Calculated properties

formula & symmetry & system & method & remark & result \\
\hline
vicinal 4H-SiC(0001) surface with bilayer steps and H termination & - & reaction H* + H* → H2(g) (recombinative desorption) at two neighbouring atoms of a step's edge (C-H and C-H), slab model with a 2.62 nm² lateral cell & r2SCAN+rVV10 & - & ZPE correction to the reaction energy, with separated products as the final state -0.34 eV \\
Ru(0001) (clean surface) & - & HfCl4 adsorbed on a full inhibitor layer of hexafluoroacetylacetone (enol) (bound by Hhfac → C5HO2F6* + ½ H2; 2.5 per nm²), 1.57 nm² of surface per supercell & r2SCAN+rVV10 & not checked against measurements & molecular adsorption energy (negative if bound) -0.42 eV \\
the transition state of the gas-phase protolysis TaF5 + (CH3)2NNH2 → Ta(CH3N(CH3)NH)F4 + HF & - & singlet path & ωB97X-D3(BJ) & - & H···F separation in the nascent bond 1.11 Å; BO_Mayer(H–F) of the forming bond 0.55 \\
In-Ga-Zn oxide (amorphous, 2:2:1 metal atomic ratio) & - & Zn atom (bonded to 4 O; 3.08 Å from the defect) at interstitial H (charge +1; as a hydroxyl; nearest metals Zn at 2.3 Å, Zn at 2.5 Å, In at 2.7 Å, Ga at 2.9 Å and Ga at 3.0 Å) & r²SCAN & not checked against measurements; a learned potential made the glass; includes a lasting rearrangement of the glass; without the cell's charged background, about 0.2 eV higher per unit of positive charge; with the core hole its sign may differ & initial-state Zn 1s core-level shift (CLS) from the mean Zn binding energy in the defect-free film 0.63 eV; initial-state Zn 1s core-level shift (CLS) from the same atom's binding energy in the pristine structure 0.08 eV \\
single gas-phase pair of neutral Al and Zr atoms & - & lowest electronic state found, classical scattering, repulsive part of the potential, Al projectile on a stationary Zr target, lab-frame energy & scalar-relativistic r2SCAN & not checked against measurements & nuclear stopping power per unit atomic number density at 130 eV 175 eV Å²; nuclear stopping power per unit atomic number density at 389 eV 298 eV Å²; nuclear stopping power per unit atomic number density at 1296 eV 474 eV Å²; nuclear stopping power per unit atomic number density at 3887 eV 668 eV Å² \\
diamond cubic Si & - & beryllium at an interstitial site (Beᵢ), q = +2, point group Td & r²SCAN & - & ⟨d(Be–Si)⟩ (defect Be, 4 neighbors, 64-site cell, 1 k-point) 2.404 Å; total spin moment m_spin 0 μ_B \\
conversion of singlet octahedral [HfF(OH)₄(H₂O)]⁻ to singlet trigonal bipyramidal [HfF(OH)₄]⁻ in aqueous solution & - & water gained or lost referenced to the liquid & LC-ωPBE-D3(BJ)/SMD//B3LYP-D4 with no outer waters & not checked against measurements & standard Gibbs energy change (ΔG°, 25 °C) 4.9 kJ mol⁻¹ \\
(La, W)-codoped t-Hf₀.₅Zr₀.₅O₂ (P42/nmc) with dopants on 12.5% and 6.25% of cation sites, respectively & - & relaxed lattice parameters and positions (zero stress), one Hf₁₃Zr₁₃La₄W₂O₆₄ SQS, no configurational averaging & r2SCAN+rVV10 & not checked against measurements; the tetragonal cell is distorted, and is tetragonal only on average & isotropic aggregate bulk modulus, (KV + KR)/2 143 GPa; shear modulus (Voigt–Reuss–Hill average) 58 GPa \\
Si DB backed by three Si atoms near the Si(001)/Si₂N₂O interface & - & d_int = 1.0 Å (in Si, from interface #2) & HSE & one site in one model; this method failed its lab check & (0/-1) charge transition level above the Si VBM 0.93 eV \\
rhombohedral InGaZnO₄ (R3m) with Hf substituting for 11.1% of the Zn (1.4×10²¹ dopants per cm³) & - & Ga/Zn layer-ordered crystal, periodic neutral dopants, pristine r2SCAN cell, no SOC & r²SCAN & the same calculation in HSE06 missed its lab check & optical effective mass along the c axis (undoped host, rigid bands, same electron concentration) 1.01 m₀; in-plane (⊥ c) electron optical mass for the rigid-band host at equal carrier concentration 0.540 m₀ \\
V_O in amorphous In-Zn-O (In:Zn = 1:2 at. ratio) & - & S1 (156-atom structural model) & HSE06 + transition-state theory with r2SCAN prefactors & a learned potential made the glass; not checked against measurements & Arrhenius activation energy of the defect diffusivity (q = +2, 100–400 °C) 1.37 eV; log10 of the Arrhenius prefactor of the diffusivity in cm²/s for charge +2 between 100 and 400 °C -1.1 \\
W_i in amorphous Ta₂N & - & initially placed in the largest voids and relaxed, averaged over sites & PBEsol on r2SCAN geometries & not checked against measurements; a learned potential made the glass; the glass settled further at some sites & solution energy relative to bulk W 0.34 eV \\
antipolar Pbca Hf₀.₅Zr₀.₅O₂ co-doped with 6.25% Ga and 6.25% Sc on the cation sublattice and charge-compensated by 3.12% vacancies on the O sublattice & - & relaxed lattice parameters and positions (zero stress), one Hf₁₄Zr₁₄Ga₂Sc₂O₆₂ SQS, no configurational averaging & DFT-LDA & not checked against measurements; a more distorted form of the stress-free polar phase is lower & relative energy (polar Pca2_1 phase = 0) -14.0 meV per formula unit \\
the gas-phase dissociative ionization e⁻ + RhMeF2 → RhF2 + CH3⁺ + 2 e⁻ & - & - & B2GP-PLYP-D3(BJ)//ωB97X-D3(BJ) & not checked against measurements & thermochemical threshold at 0 K 11.58 eV \\
Si substituting for Al at the coincidence interface of Al3Sc(111) with two sheets of graphene & - & a single solute atom per 0.87 nm², 3:16 in-plane cell ratio, misoriented by 30°, graphene strained 1.8%/1.8% & RPBE+D4 & not checked against measurements; an idealized interface, with no sites tried inside the graphene & minimum segregation energy over all sites, relative to a substitutional site in bulk Al₃Sc (negative if bound) -0.46 eV \\
short-circuited Pt(001)/PbTiO₃(001)/Pt(001) capacitor with a tetragonal P4mm film & - & 17 cation planes thick, ending in TiO2, fcc Pt strained to fit the film, abrupt single-domain model, with Sn in place of all the outermost cations at its top interface, polarized toward the top interface, at the interface that the polarization points away from & r2SCAN+rVV10 & not checked against measurements & areal density of O(film)–Pt(electrode) contacts 13.3 per nm²; smallest interatomic separation between film-side O and electrode-side Pt 2.04 Å; mean contact distance between the film's oxygen and the electrode's platinum atoms 2.04 Å; areal density of Ti(film)–Pt(electrode) contacts 26.6 per nm²; smallest interatomic separation between film-side Ti and electrode-side Pt 3.08 Å; mean contact distance between the film's titanium and the electrode's platinum atoms 3.08 Å \\
single Ag atom on unsupported graphene with a six-carbon hole (one ring) functionalized with F, one per rim atom on all 6 rim atoms & - & - & HSE06+rVV10 on r2SCAN+rVV10 geometries & the same calculation in r2SCAN+rVV10 missed its lab check & E_sheet + E_free atom − E_sheet+atom at the most stable site 0.16 eV; transition-state energy relative to the isolated atom, for passage through the sheet 2.28 eV; energy at the most stable site relative to an adatom on the pristine sheet 0.01 eV; saddle-point energy for permeation through the sheet, relative to an adatom on the pristine sheet 2.46 eV \\
180° DW on (100) in o-Hf₀.₅Zr₀.₅O₂ (Pca21) & - & with the tetragonal pattern reversed and the polar layers in register, cations ordered in planes that alternate along c & GGA-PBEsol & not checked against measurements & wall energy 246.4 mJ/m²; barrier for the whole wall to move one step with oxygen crossing the cation plane 37.0 mJ/m²; wall polarization change ΔP, with oxygen crossing the cation layer 134.1 μC/cm² \\
B-doped silica glass with B/Si = 4/15 (simulated as Si₃₀B₈O₇₂) & - & reaction Si-O + H2O → Si-OH + H-O of one molecule with one Si-O bond, a single typical 1.63 Å bond between the attacked Si (bound to 4 O) and the leaving O (bound to 2 Si, bond angle 140°) & r2SCAN+rVV10 & barely checked against measurements; the glass is a bond-switching model; probably about 0.2 eV too low, to judge by coupled cluster on molecules & relative TS energy ΔETS (w.r.t. the gas-phase reactant and guest-free glass) 1.26 eV; activation energy relative to the molecule's lowest-energy state next to the bond 1.75 eV \\
InGaZnO₄ in the amorphous phase & - & In atom (neighbours O at 2.11, 2.11, 2.18, 2.24, 2.25 and 2.32 Å; nearest metal Zn at 2.93 Å; 4.83 Å from the defect) at an O vacancy (charge +1; the missing O was bonded to 1 Ga and 2 Zn; nearest metals Ga at 1.7 Å, Zn at 2.1 Å, Zn at 2.4 Å, Ga at 3.2 Å and Ga at 3.4 Å) & HSE06 on r2SCAN geometries & not checked against measurements; a learned potential made the glass; it may ionize in a larger cell; this method's Ga and In couplings were 30 to 70% too small in two measured radicals; the isotropic part lacks core polarization; this form is never the stable one in HSE06 & isotropic part of the ¹¹⁵In hyperfine tensor 253 MHz; ¹¹⁵In hyperfine interaction along the principal axis of weakest coupling 247 MHz; second-strongest principal hyperfine coupling to the indium-115 nucleus 248 MHz; largest-magnitude principal value of the ¹¹⁵In hyperfine tensor 264 MHz \\
bare W(110) slab & - & O atom (bonded to C, and to 2 W of the surface) of intact adsorbed MeCHO, adsorbate coverage of 0.88 per nm² & RPBE ΔSCF on r2SCAN+rVV10 geometries & its lab check passed, but had no case like this & O 1s BE (vs. EF, one-point calibration to experiment) 531.51 eV \\
single layer of SnS-type GeSe & - & at +2% strain along the armchair axis with the other axis held, in a form with the polar displacement turned along the zigzag axis, on the polar form's lattice & GGA-PBEsol & not checked against measurements & E_tot w.r.t. the polar form 49.41 meV per 4-atom cell \\
In-Ga-Zn oxide (amorphous, 2:1:1 metal atomic ratio) & - & O atom (bonded to 1 Ga and 3 Zn at 1.88 to 2.09 Å), quenched sample no. 3, free of defects & r²SCAN & such values missed their lab check; a learned potential made the glass & ¹⁷O NMR quadrupolar coupling parameter C_Q 3.71 MHz; asymmetry parameter η of the electric field gradient tensor 0.21 \\
wurtzite GaN & P63mc & Ru on Ga's site, charge +1 & r²SCAN & such values missed their lab check & initial-state contribution to the N 1s XPS binding-energy shift from the pristine crystal, averaged over 3 atoms 1.9 Å from the defect centre 1.15 eV; initial-state ΔBE(N 1s) vs. defect-free crystal (single atom at r = 2.0 Å from defect center) 1.03 eV; initial-state ΔBE(N 1s) vs. defect-free crystal (single atom at r = 3.1 Å from defect center) 0.50 eV \\
the aqueous cleavage of the Si-O bond of SiF3-OB(OH)3⁻ (a cluster model of borosilicate glass) by water (helped by H3PO4) & - & 3 further explicit waters, etchant at 1 mol/L, associative path & ωB97M-V/C-PCM//B3LYP-D4 & this method missed its lab check; the change with temperature is unreliable & log10 of the reaction rate per bond in 1/s from the Eyring equation at 80 °C with 1 M etchant 7.5; log10 of the reaction rate per bond in 1/s from the Eyring equation at 160 °C with 1 M etchant 6.2 \\
C diffusion along the coincidence interface of Rh(111) with Si-terminated 3C-SiC(111) & - & 4:3 heterointerface supercell, azimuthal angle 30°, misfit strain of 0.7% and 0.7% accommodated in SiC & RPBE & the same calculation in r2SCAN missed its lab check; an idealized interface & barrier to interstitial diffusion of C along [1̄01] 1.31 eV; barrier to interstitial diffusion of C along [12̄1] 1.31 eV \\
the aqueous equilibrium [Zn(NH3)5]²⁺ + NH3 ⇌ [Zn(NH3)6]²⁺ & - & - & r2SCAN-D4/SMD//B3LYP-D4 with 12 explicit outer waters & the same calculation in ωB97M-V/SMD missed its lab check; the method's mean absolute error on like measurements is 1.9 log units & log₁₀ K_bind (25 °C) -2.0 \\
beta-Si₃N₄ & - & hydrogen-oxygen pair (Hᵢ–Oᵢ), charge +1, C1 symmetry, local vibrational mode: the highest of 2, mainly a stretch of O-H & HSE06 at r2SCAN's lattice & - & harmonic frequency 3557 cm-1 \\
(1,5-cyclooctadiene)dimethylplatinum adsorbed on bare Cu(111) & - & 1.14 intact molecules per nm² & r2SCAN+rVV10 & this method missed its lab check & adsorbate binding energy Eb (more negative = stronger binding) -1.12 eV \\
*CH₃CH(CH₂)CH₂ → *CH₃C(CH₂)CH₂ + *H on the Al/Ir-terminated IrAl(110) facet & - & - & rev-vdW-DF2 & - & breaking C-H bond distance at the TS 1.25 Å; abs(ν_imag) at the TS, rigid slab 71 cm-1; net Bader charge of the adsorbate at the transition state -0.35 e; zero-point vibrational energy correction to the forward reaction barrier -0.08 eV \\
ring-closed CH(CH₂CH₃)CH₂CH₂CH₂CH₂ adsorbed on the silicon-terminated (111) face of CoSi₂ & - & - & optB88-vdW//rev-vdW-DF2 & the same calculation in rev-vdW-DF2 missed its lab check on binding energies & harmonic free energy of adsorption at 10 Pa and 200 °C 0.58 eV; harmonic free energy of adsorption at 10 Pa and 300 °C 0.84 eV; harmonic free energy of adsorption at 10 Pa and 400 °C 1.08 eV \\
Ga diffusion along the Σ5 (210)[001] symmetric tilt grain boundary in fcc Al & - & - & RPBE & the same calculation in r2SCAN missed its lab check; may depend on the cell's width & activation energy in the easiest direction minus the bulk value -0.63 eV; minimum Qgb plus segregation energy, relative to lattice diffusion -0.82 eV \\